Simulation summary

Q: What does RPBE//rev-vdW-DF2 give for CH3C(O)2CHC(CH2)O on Ru(10-15) (remark: the same calculation in rev-vdW-DF2 missed its lab check)?
A: The formation energy (against CH4(g), H2O(g) and H2(g)) is 6.29 eV.